Relaxed structures from a DFT study of these cases:
- a 2-atom Nb cluster on Al(111)
- a single Nb adatom on Al(111)
- a 3-atom Nb cluster on Al(111)
- a 4-atom Nb cluster on Al(111)
- a 5-atom Nb cluster on Al(111)
- a 6-atom Nb cluster on Al(111)

They can include metastable forms and reference structures, such as a clean host or a free molecule. Learned potentials proposed many of the starting structures, and made any amorphous part.

A slab (Al64Nb5), relaxed in RPBE with the first 32 atoms held:
69
Lattice="11.4993 0 0 5.7497 9.9587 0 0 0 25.8846" pbc="T T F"
Al 1.437 0.83 2.038
Al 4.313 0.83 2.038
Al 7.187 0.83 2.038
Al 10.062 0.83 2.038
Al 2.875 3.319 2.038
Al 5.75 3.319 2.038
Al 8.624 3.319 2.038
Al 11.499 3.319 2.038
Al 4.313 5.809 2.038
Al 7.187 5.809 2.038
Al 10.062 5.809 2.038
Al 12.936 5.809 2.038
Al 5.75 8.298 2.038
Al 8.625 8.298 2.038
Al 11.499 8.298 2.038
Al 14.374 8.298 2.038
Al 2.875 1.66 4.385
Al 5.75 1.66 4.385
Al 8.625 1.66 4.385
Al 11.499 1.66 4.385
Al 4.313 4.15 4.385
Al 7.187 4.15 4.385
Al 10.062 4.15 4.385
Al 12.936 4.15 4.385
Al 5.75 6.639 4.385
Al 8.625 6.639 4.385
Al 11.499 6.639 4.385
Al 14.374 6.639 4.385
Al 7.187 9.129 4.385
Al 10.062 9.129 4.385
Al 12.936 9.129 4.385
Al 15.812 9.129 4.385
Al 5.692 0.013 6.609
Al 8.682 0.013 6.608
Al 7.187 2.632 6.616
Al 2.988 4.945 6.638
Al 11.385 4.945 6.638
Al 12.937 7.401 6.61
Al 4.341 7.447 6.721
Al 10.034 7.447 6.721
Al 2.886 0.01 6.787
Al 11.488 0.01 6.789
Al 4.329 2.457 6.784
Al 10.045 2.456 6.784
Al 12.937 2.493 6.765
Al 5.747 5.038 6.769
Al 8.627 5.038 6.769
Al 7.187 7.494 6.814
Al 7.187 1.009 8.629
Al 12.937 5.425 8.673
Al 11.626 8.268 8.854
Al 14.247 8.268 8.853
Al 1.439 0.755 9.129
Al 5.725 3.383 9.145
Al 8.65 3.382 9.145
Al 7.188 5.812 9.143
Al 2.956 3.137 9.186
Al 11.419 3.136 9.186
Al 5.708 8.281 9.207
Al 8.667 8.281 9.204
Al 4.151 5.802 9.748
Al 10.224 5.801 9.746
Al 4.498 0.691 9.845
Al 9.877 0.691 9.846
Nb 12.937 9.812 10.949
Nb 12.936 6.633 10.99
Nb 10.656 8.186 11.259
Nb 15.215 8.187 11.258
Nb 12.932 8.243 12.865

A slab (Al64Nb5), relaxed in PBEsol with the first 32 atoms held:
69
Lattice="11.3542 0 0 5.6771 9.833 0 0 0 25.558" pbc="T T F"
Al 1.419 0.819 2.012
Al 4.258 0.819 2.012
Al 7.096 0.819 2.012
Al 9.935 0.819 2.012
Al 2.838 3.277 2.012
Al 5.677 3.277 2.012
Al 8.516 3.277 2.012
Al 11.354 3.277 2.012
Al 4.258 5.735 2.012
Al 7.096 5.735 2.012
Al 9.935 5.735 2.012
Al 12.773 5.735 2.012
Al 5.677 8.194 2.012
Al 8.516 8.194 2.012
Al 11.354 8.194 2.012
Al 14.193 8.194 2.012
Al 2.838 1.639 4.33
Al 5.677 1.639 4.33
Al 8.516 1.639 4.33
Al 11.354 1.639 4.33
Al 4.258 4.097 4.33
Al 7.096 4.097 4.33
Al 9.935 4.097 4.33
Al 12.773 4.097 4.33
Al 5.677 6.556 4.33
Al 8.516 6.556 4.33
Al 11.354 6.556 4.33
Al 14.193 6.556 4.33
Al 7.096 9.014 4.33
Al 9.935 9.014 4.33
Al 12.773 9.014 4.33
Al 15.613 9.014 4.33
Al 5.621 0.008 6.522
Al 8.571 0.008 6.522
Al 7.096 2.602 6.531
Al 12.773 7.309 6.52
Al 2.952 4.875 6.555
Al 11.24 4.875 6.556
Al 4.287 7.351 6.637
Al 9.906 7.351 6.637
Al 2.846 0.01 6.713
Al 11.347 0.01 6.714
Al 4.277 2.422 6.724
Al 9.915 2.422 6.723
Al 12.773 2.461 6.695
Al 5.676 4.971 6.706
Al 8.517 4.971 6.706
Al 7.096 7.397 6.737
Al 7.096 1.002 8.507
Al 12.774 5.378 8.553
Al 11.477 8.17 8.742
Al 14.069 8.17 8.742
Al 1.42 0.752 9.043
Al 2.907 3.121 9.097
Al 11.285 3.12 9.096
Al 5.655 3.336 9.063
Al 8.537 3.336 9.063
Al 7.097 5.744 9.059
Al 5.631 8.179 9.093
Al 8.562 8.179 9.092
Al 4.09 5.749 9.62
Al 10.102 5.748 9.619
Al 4.442 0.692 9.699
Al 9.75 0.692 9.699
Nb 12.772 6.558 10.82
Nb 12.773 9.718 10.789
Nb 10.517 8.106 11.115
Nb 15.029 8.106 11.114
Nb 12.771 8.158 12.648

A slab (Al64Nb6, net moment 0.7 μB), relaxed in r2SCAN+rVV10 with the first 32 atoms held:
70
Lattice="11.284 0 0 5.642 9.7722 0 0 0 25.4" pbc="T T F"
Al 1.41 0.814 2
Al 4.232 0.814 2
Al 7.052 0.814 2
Al 9.874 0.814 2
Al 2.821 3.257 2
Al 5.642 3.257 2
Al 8.463 3.257 2
Al 11.284 3.257 2
Al 4.232 5.7 2
Al 7.052 5.7 2
Al 9.874 5.7 2
Al 12.694 5.7 2
Al 5.642 8.143 2
Al 8.463 8.143 2
Al 11.284 8.143 2
Al 14.105 8.143 2
Al 2.821 1.629 4.303
Al 5.642 1.629 4.303
Al 8.463 1.629 4.303
Al 11.284 1.629 4.303
Al 4.232 4.072 4.303
Al 7.052 4.072 4.303
Al 9.874 4.072 4.303
Al 12.694 4.072 4.303
Al 5.642 6.515 4.303
Al 8.463 6.515 4.303
Al 11.284 6.515 4.303
Al 14.105 6.515 4.303
Al 7.052 8.958 4.303
Al 9.874 8.958 4.303
Al 12.694 8.958 4.303
Al 15.516 8.958 4.303
Al 7.065 2.439 6.548
Al 5.663 4.915 6.541
Al 14.077 4.87 6.52
Al 1.396 2.412 6.569
Al 4.224 2.392 6.609
Al 9.854 2.425 6.603
Al 11.224 4.862 6.56
Al 4.246 7.351 6.573
Al 7.092 7.351 6.595
Al 12.688 7.39 6.554
Al 5.663 9.766 6.583
Al 8.486 9.765 6.603
Al 11.236 9.77 6.62
Al 14.128 9.769 6.566
Al 8.487 4.864 6.673
Al 9.889 7.295 6.689
Al 4.092 5.66 8.748
Al 12.588 5.799 8.668
Al 7.087 0.746 8.752
Al 2.712 3.227 8.838
Al 5.656 3.413 8.767
Al 1.463 0.779 8.904
Al 9.917 0.768 8.888
Al 11.244 3.184 8.861
Al 7.088 5.841 8.861
Al 5.679 8.164 8.936
Al 8.564 8.219 8.99
Al 11.284 8.198 9.029
Al 14.155 8.156 8.966
Al 8.451 3.139 9.061
Al 9.869 5.587 9.345
Al 4.318 1.034 9.466
Nb 6.492 2.158 10.935
Nb 12.595 4.403 10.892
Nb 4.217 3.935 11.019
Nb 5.279 6.267 11
Nb 7.139 4.406 11.136
Nb 13.82 6.334 11.068

A slab (Al64Nb6, net moment 0.4 μB), relaxed in r2SCAN+rVV10 with the first 32 atoms held:
70
Lattice="11.284 0 0 5.642 9.7722 0 0 0 25.4" pbc="T T F"
Al 1.41 0.814 2
Al 4.232 0.814 2
Al 7.052 0.814 2
Al 9.874 0.814 2
Al 2.821 3.257 2
Al 5.642 3.257 2
Al 8.463 3.257 2
Al 11.284 3.257 2
Al 4.232 5.7 2
Al 7.052 5.7 2
Al 9.874 5.7 2
Al 12.694 5.7 2
Al 5.642 8.143 2
Al 8.463 8.143 2
Al 11.284 8.143 2
Al 14.105 8.143 2
Al 2.821 1.629 4.303
Al 5.642 1.629 4.303
Al 8.463 1.629 4.303
Al 11.284 1.629 4.303
Al 4.232 4.072 4.303
Al 7.052 4.072 4.303
Al 9.874 4.072 4.303
Al 12.694 4.072 4.303
Al 5.642 6.515 4.303
Al 8.463 6.515 4.303
Al 11.284 6.515 4.303
Al 14.105 6.515 4.303
Al 7.052 8.958 4.303
Al 9.874 8.958 4.303
Al 12.694 8.958 4.303
Al 15.516 8.958 4.303
Al 5.631 0.017 6.524
Al 12.64 7.295 6.542
Al 14.147 9.763 6.531
Al 1.406 2.428 6.586
Al 4.257 2.475 6.618
Al 7.049 2.46 6.585
Al 9.896 2.459 6.577
Al 5.695 4.85 6.584
Al 8.483 4.938 6.596
Al 14.067 4.861 6.597
Al 4.26 7.317 6.562
Al 9.832 7.327 6.627
Al 8.406 9.749 6.565
Al 11.278 4.901 6.666
Al 7.014 7.332 6.654
Al 5.63 9.735 6.656
Al 4.097 0.839 8.743
Al 4.327 5.518 8.745
Al 13.984 7.98 8.701
Al 7.24 0.746 8.751
Al 8.543 3.412 8.811
Al 11.149 8.288 8.811
Al 1.349 0.774 8.948
Al 9.945 1.014 8.913
Al 11.346 3.297 8.925
Al 2.84 3.2 8.962
Al 7.078 5.71 8.982
Al 8.35 8.156 8.978
Al 12.783 5.574 9.149
Al 9.984 5.81 9.113
Al 5.72 3.125 9.37
Al 5.46 8.079 9.429
Nb 5.708 0.505 10.902
Nb 14.639 6.663 10.934
Nb 14.527 9.349 10.897
Nb 7.753 2.033 11.064
Nb 12.249 7.455 11.072
Nb 12.863 9.579 12.714

A slab (Al64Nb6, net moment 0.6 μB), relaxed in r2SCAN+rVV10 with the first 32 atoms held:
70
Lattice="11.284 0 0 5.642 9.7722 0 0 0 25.4" pbc="T T F"
Al 1.41 0.814 2
Al 4.232 0.814 2
Al 7.052 0.814 2
Al 9.874 0.814 2
Al 2.821 3.257 2
Al 5.642 3.257 2
Al 8.463 3.257 2
Al 11.284 3.257 2
Al 4.232 5.7 2
Al 7.052 5.7 2
Al 9.874 5.7 2
Al 12.694 5.7 2
Al 5.642 8.143 2
Al 8.463 8.143 2
Al 11.284 8.143 2
Al 14.105 8.143 2
Al 2.821 1.629 4.303
Al 5.642 1.629 4.303
Al 8.463 1.629 4.303
Al 11.284 1.629 4.303
Al 4.232 4.072 4.303
Al 7.052 4.072 4.303
Al 9.874 4.072 4.303
Al 12.694 4.072 4.303
Al 5.642 6.515 4.303
Al 8.463 6.515 4.303
Al 11.284 6.515 4.303
Al 14.105 6.515 4.303
Al 7.052 8.958 4.303
Al 9.874 8.958 4.303
Al 12.694 8.958 4.303
Al 15.516 8.958 4.303
Al 5.624 0.012 6.496
Al 4.211 2.524 6.548
Al 9.828 7.282 6.524
Al 14.165 9.758 6.517
Al 1.423 2.449 6.626
Al 7.072 2.462 6.602
Al 9.87 2.496 6.609
Al 5.63 4.902 6.59
Al 8.408 4.85 6.57
Al 11.326 4.9 6.639
Al 14.089 4.938 6.629
Al 4.246 7.326 6.611
Al 7.036 7.317 6.613
Al 12.699 7.33 6.65
Al 5.694 9.766 6.589
Al 8.466 9.753 6.604
Al 7.08 0.638 8.685
Al 4.34 1.041 8.722
Al 11.004 8.244 8.712
Al 10.049 0.867 8.79
Al 9.736 5.497 8.783
Al 5.578 3.387 8.915
Al 6.984 5.654 8.937
Al 5.685 8.146 8.939
Al 1.55 0.792 9.009
Al 11.318 3.273 8.973
Al 2.767 3.374 8.965
Al 4.151 5.756 8.963
Al 8.355 7.939 8.976
Al 14.306 8.249 8.969
Al 8.318 3.116 9.376
Al 12.531 5.867 9.391
Nb 8.466 0.854 10.931
Nb 12.469 8.411 10.884
Nb 9.373 9.506 10.912
Nb 6.04 1.473 10.976
Nb 10.217 7.016 11.003
Nb 10.994 9.07 12.723

A slab (Al64Nb6), relaxed in r2SCAN+rVV10 with the first 32 atoms held:
70
Lattice="11.284 0 0 5.642 9.7722 0 0 0 25.4" pbc="T T F"
Al 1.41 0.814 2
Al 4.232 0.814 2
Al 7.052 0.814 2
Al 9.874 0.814 2
Al 2.821 3.257 2
Al 5.642 3.257 2
Al 8.463 3.257 2
Al 11.284 3.257 2
Al 4.232 5.7 2
Al 7.052 5.7 2
Al 9.874 5.7 2
Al 12.694 5.7 2
Al 5.642 8.143 2
Al 8.463 8.143 2
Al 11.284 8.143 2
Al 14.105 8.143 2
Al 2.821 1.629 4.303
Al 5.642 1.629 4.303
Al 8.463 1.629 4.303
Al 11.284 1.629 4.303
Al 4.232 4.072 4.303
Al 7.052 4.072 4.303
Al 9.874 4.072 4.303
Al 12.694 4.072 4.303
Al 5.642 6.515 4.303
Al 8.463 6.515 4.303
Al 11.284 6.515 4.303
Al 14.105 6.515 4.303
Al 7.052 8.958 4.303
Al 9.874 8.958 4.303
Al 12.694 8.958 4.303
Al 15.516 8.958 4.303
Al 11.256 0.008 6.546
Al 4.295 2.493 6.547
Al 8.524 4.862 6.527
Al 7.067 7.334 6.54
Al 8.455 0.015 6.583
Al 2.845 0.057 6.568
Al 7.059 2.444 6.582
Al 9.89 2.438 6.612
Al 12.647 2.447 6.553
Al 5.632 4.918 6.595
Al 11.318 4.87 6.647
Al 14.113 4.922 6.623
Al 9.907 7.302 6.613
Al 12.658 7.309 6.643
Al 15.47 7.293 6.569
Al 11.294 9.734 6.599
Al 2.871 3.288 8.728
Nb 4.332 0.966 8.816
Al 7.23 5.683 8.761
Al 5.48 8.052 8.763
Al 8.441 8.243 8.782
Nb 1.339 0.794 8.854
Al 7.089 0.802 8.907
Al 8.542 3.228 8.873
Al 5.793 3.424 8.949
Al 14.039 8.094 8.896
Al 9.845 0.771 8.98
Al 11.28 3.226 9.047
Al 9.959 5.676 8.994
Al 12.704 5.716 9.117
Al 11.123 8.196 9.276
Al 5.59 6.067 10.795
Al 3.24 4.845 10.906
Nb 1.961 2.17 10.97
Nb 8.377 6.758 10.96
Nb 6.761 8.671 11.02
Al 4.587 2.511 11.124
Nb 9.074 9.688 11.051

A slab (Al64Nb6), relaxed in RPBE with the first 32 atoms held:
70
Lattice="11.4993 0 0 5.7497 9.9587 0 0 0 25.8846" pbc="T T F"
Al 1.437 0.83 2.038
Al 4.313 0.83 2.038
Al 7.187 0.83 2.038
Al 10.062 0.83 2.038
Al 2.875 3.319 2.038
Al 5.75 3.319 2.038
Al 8.624 3.319 2.038
Al 11.499 3.319 2.038
Al 4.313 5.809 2.038
Al 7.187 5.809 2.038
Al 10.062 5.809 2.038
Al 12.936 5.809 2.038
Al 5.75 8.298 2.038
Al 8.625 8.298 2.038
Al 11.499 8.298 2.038
Al 14.374 8.298 2.038
Al 2.875 1.66 4.385
Al 5.75 1.66 4.385
Al 8.625 1.66 4.385
Al 11.499 1.66 4.385
Al 4.313 4.15 4.385
Al 7.187 4.15 4.385
Al 10.062 4.15 4.385
Al 12.936 4.15 4.385
Al 5.75 6.639 4.385
Al 8.625 6.639 4.385
Al 11.499 6.639 4.385
Al 14.374 6.639 4.385
Al 7.187 9.129 4.385
Al 10.062 9.129 4.385
Al 12.936 9.129 4.385
Al 15.812 9.129 4.385
Al 5.774 5.015 6.645
Al 14.329 4.959 6.631
Al 5.694 0.007 6.724
Al 4.305 2.436 6.724
Al 1.422 2.458 6.677
Al 7.208 2.484 6.661
Al 10.046 2.472 6.708
Al 11.431 4.96 6.675
Al 7.225 7.49 6.696
Al 12.926 7.533 6.669
Al 15.821 7.491 6.68
Al 5.772 9.949 6.684
Al 8.647 9.955 6.702
Al 14.397 9.956 6.673
Al 8.659 4.954 6.799
Al 10.07 7.432 6.783
Al 12.775 5.935 8.836
Al 7.217 0.744 8.905
Al 5.778 3.505 8.899
Al 4.138 5.763 8.87
Al 1.505 0.783 9.038
Al 10.126 0.772 9.014
Al 11.466 3.249 9.007
Al 2.757 3.278 8.986
Al 7.242 5.971 8.998
Al 5.788 8.315 9.077
Al 14.425 8.309 9.116
Al 8.733 8.378 9.114
Al 8.622 3.144 9.238
Al 11.468 8.367 9.156
Al 4.402 1.093 9.636
Al 10.032 5.632 9.695
Nb 6.583 2.212 11.089
Nb 12.869 4.485 11.055
Nb 5.378 6.371 11.131
Nb 4.314 4.047 11.16
Nb 14.108 6.447 11.231
Nb 7.286 4.484 11.271

A slab (Al64Nb6), relaxed in PBEsol with the first 32 atoms held:
70
Lattice="11.3542 0 0 5.6771 9.833 0 0 0 25.558" pbc="T T F"
Al 1.419 0.819 2.012
Al 4.258 0.819 2.012
Al 7.096 0.819 2.012
Al 9.935 0.819 2.012
Al 2.838 3.277 2.012
Al 5.677 3.277 2.012
Al 8.516 3.277 2.012
Al 11.354 3.277 2.012
Al 4.258 5.735 2.012
Al 7.096 5.735 2.012
Al 9.935 5.735 2.012
Al 12.773 5.735 2.012
Al 5.677 8.194 2.012
Al 8.516 8.194 2.012
Al 11.354 8.194 2.012
Al 14.193 8.194 2.012
Al 2.838 1.639 4.33
Al 5.677 1.639 4.33
Al 8.516 1.639 4.33
Al 11.354 1.639 4.33
Al 4.258 4.097 4.33
Al 7.096 4.097 4.33
Al 9.935 4.097 4.33
Al 12.773 4.097 4.33
Al 5.677 6.556 4.33
Al 8.516 6.556 4.33
Al 11.354 6.556 4.33
Al 14.193 6.556 4.33
Al 7.096 9.014 4.33
Al 9.935 9.014 4.33
Al 12.773 9.014 4.33
Al 15.613 9.014 4.33
Al 14.15 4.897 6.544
Al 1.399 2.423 6.598
Al 4.25 2.401 6.63
Al 7.117 2.446 6.579
Al 9.918 2.439 6.636
Al 11.288 4.892 6.6
Al 5.701 4.952 6.559
Al 7.136 7.399 6.621
Al 12.765 7.439 6.59
Al 15.625 7.4 6.603
Al 5.7 9.825 6.618
Al 8.538 9.827 6.64
Al 14.216 9.83 6.599
Al 5.622 -0.001 6.655
Al 8.544 4.888 6.712
Al 9.946 7.338 6.721
Al 12.641 5.85 8.723
Al 7.127 0.737 8.803
Al 5.704 3.442 8.773
Al 4.102 5.681 8.758
Al 9.988 0.768 8.93
Al 2.733 3.231 8.852
Al 11.321 3.207 8.919
Al 7.145 5.886 8.888
Al 1.477 0.779 8.958
Al 5.716 8.209 8.983
Al 14.249 8.202 9.018
Al 8.62 8.269 9.038
Al 8.511 3.129 9.129
Al 11.34 8.251 9.077
Al 4.339 1.06 9.534
Al 9.918 5.594 9.472
Nb 6.495 2.189 10.947
Nb 12.747 4.413 10.91
Nb 4.261 3.956 11.008
Nb 5.315 6.276 10.995
Nb 7.163 4.426 11.134
Nb 13.967 6.343 11.084

A slab (Al64Nb6), relaxed in RPBE with the first 32 atoms held:
70
Lattice="11.4993 0 0 5.7497 9.9587 0 0 0 25.8846" pbc="T T F"
Al 1.437 0.83 2.038
Al 4.313 0.83 2.038
Al 7.187 0.83 2.038
Al 10.062 0.83 2.038
Al 2.875 3.319 2.038
Al 5.75 3.319 2.038
Al 8.624 3.319 2.038
Al 11.499 3.319 2.038
Al 4.313 5.809 2.038
Al 7.187 5.809 2.038
Al 10.062 5.809 2.038
Al 12.936 5.809 2.038
Al 5.75 8.298 2.038
Al 8.625 8.298 2.038
Al 11.499 8.298 2.038
Al 14.374 8.298 2.038
Al 2.875 1.66 4.385
Al 5.75 1.66 4.385
Al 8.625 1.66 4.385
Al 11.499 1.66 4.385
Al 4.313 4.15 4.385
Al 7.187 4.15 4.385
Al 10.062 4.15 4.385
Al 12.936 4.15 4.385
Al 5.75 6.639 4.385
Al 8.625 6.639 4.385
Al 11.499 6.639 4.385
Al 14.374 6.639 4.385
Al 7.187 9.129 4.385
Al 10.062 9.129 4.385
Al 12.936 9.129 4.385
Al 15.812 9.129 4.385
Al 5.723 0.02 6.601
Al 10.006 7.412 6.639
Al 14.447 9.935 6.628
Al 1.456 2.499 6.724
Al 7.214 2.512 6.73
Al 10.057 2.547 6.717
Al 4.298 2.581 6.655
Al 8.57 4.938 6.677
Al 5.745 4.989 6.698
Al 14.359 5.042 6.723
Al 4.327 7.465 6.721
Al 7.169 7.458 6.719
Al 8.626 9.934 6.721
Al 5.807 9.955 6.7
Al 11.544 5.006 6.762
Al 12.94 7.476 6.786
Al 7.225 0.622 8.806
Al 11.162 8.433 8.846
Al 10.263 0.909 8.943
Al 4.42 1.094 8.865
Al 9.891 5.536 8.963
Al 11.556 3.334 9.101
Al 2.804 3.473 9.083
Al 5.663 3.463 9.112
Al 7.097 5.737 9.069
Al 4.213 5.87 9.1
Al 5.803 8.304 9.071
Al 1.604 0.796 9.165
Al 8.486 8.029 9.162
Al 14.629 8.425 9.168
Al 8.419 3.152 9.626
Al 12.732 6.008 9.57
Nb 12.675 8.573 11.024
Nb 8.617 0.82 11.084
Nb 6.161 1.429 11.124
Nb 9.567 9.658 11.051
Nb 10.405 7.17 11.167
Nb 11.192 9.203 12.923

A slab (Al64Nb6), relaxed in PBEsol with the first 32 atoms held:
70
Lattice="11.3542 0 0 5.6771 9.833 0 0 0 25.558" pbc="T T F"
Al 1.419 0.819 2.012
Al 4.258 0.819 2.012
Al 7.096 0.819 2.012
Al 9.935 0.819 2.012
Al 2.838 3.277 2.012
Al 5.677 3.277 2.012
Al 8.516 3.277 2.012
Al 11.354 3.277 2.012
Al 4.258 5.735 2.012
Al 7.096 5.735 2.012
Al 9.935 5.735 2.012
Al 12.773 5.735 2.012
Al 5.677 8.194 2.012
Al 8.516 8.194 2.012
Al 11.354 8.194 2.012
Al 14.193 8.194 2.012
Al 2.838 1.639 4.33
Al 5.677 1.639 4.33
Al 8.516 1.639 4.33
Al 11.354 1.639 4.33
Al 4.258 4.097 4.33
Al 7.096 4.097 4.33
Al 9.935 4.097 4.33
Al 12.773 4.097 4.33
Al 5.677 6.556 4.33
Al 8.516 6.556 4.33
Al 11.354 6.556 4.33
Al 14.193 6.556 4.33
Al 7.096 9.014 4.33
Al 9.935 9.014 4.33
Al 12.773 9.014 4.33
Al 15.613 9.014 4.33
Al 5.653 0.017 6.512
Al 14.267 9.816 6.545
Al 7.121 2.48 6.64
Al 9.932 2.515 6.645
Al 4.239 2.551 6.571
Al 5.67 4.931 6.625
Al 8.459 4.877 6.604
Al 9.879 7.317 6.551
Al 4.274 7.372 6.645
Al 7.078 7.362 6.647
Al 5.734 9.829 6.628
Al 8.515 9.807 6.643
Al 1.437 2.464 6.658
Al 11.397 4.937 6.682
Al 14.175 4.975 6.658
Al 12.779 7.38 6.697
Al 7.126 0.619 8.693
Al 4.374 1.073 8.74
Al 11.03 8.317 8.725
Al 10.134 0.893 8.847
Al 9.774 5.483 8.852
Al 11.405 3.295 9.016
Al 2.779 3.409 9.005
Al 5.604 3.415 8.984
Al 7.013 5.67 8.987
Al 4.162 5.796 9.006
Al 8.389 7.942 9.046
Al 5.73 8.2 8.986
Al 14.433 8.319 9.042
Al 1.584 0.786 9.076
Al 8.337 3.109 9.488
Al 12.58 5.926 9.457
Nb 8.487 0.805 10.944
Nb 12.518 8.468 10.87
Nb 9.443 9.565 10.9
Nb 6.076 1.433 10.98
Nb 10.284 7.081 11.008
Nb 11.05 9.119 12.71
